DFT results

| Crystal | Space group | Method | Shear elastic modulus [GPa] | Elastic modulus (E) [GPa] |
|---|---|---|---|---|
| CoFe2ScIn2AlO10 | R3m | r²SCAN+U | 72 | 192 |
| Ti5ScN6 | C2/m, no. 12 | r2SCAN meta-GGA | 196 | 476 |
| Sc4TiN5 | I4/mmm | r2SCAN meta-GGA | 178 | 422 |
| MnTi5Sb2 | I4/mcm, no. 140 | r2SCAN meta-GGA | 62 | 158 |
| GaMn4V2Ti | I4/mmm, no. 139 | r2SCAN meta-GGA | 89 | 206 |
| Na2TeI6 | Fddd, no. 70 | r²SCAN+rVV10 | 5 | 14 |
| NaLi3Ca3B21AsF | P4/mmm | r²SCAN+rVV10 | 70 | 174 |
| Ir2MnSn | P4/mmm | r2SCAN meta-GGA | 94 | 246 |
| Mn2F5 | Cmcm | r²SCAN+U | 24 | 65 |
| SnPbAgSbTe4 | Pmmm, no. 47 | r2SCAN meta-GGA | 23 | 61 |
| Pd3NiSi4 | P21/m, no. 11 | r2SCAN meta-GGA | 70 | 185 |
| AuMoTiHf | P4/nmm, no. 129 | r2SCAN meta-GGA | 45 | 123 |
| La4As3 | I-43d, no. 220 | r2SCAN meta-GGA | 31 | 81 |
| GeAsSe | P-3m1 | r²SCAN+D4 | 19 | 46 |
| Sc3Li2AsS4 | R-3m, no. 166 | r2SCAN meta-GGA | 41 | 101 |
| TlAsO3 | P21, no. 4 | r2SCAN meta-GGA | 5 | 14 |